1. H₂MnPCO₆ (C2/m), nickel atom occupying a manganese lattice site, 1/4 substitution: PBEsol+U net spin moment of the cell 17 μB, largest spin moment on one atom 4.719 μB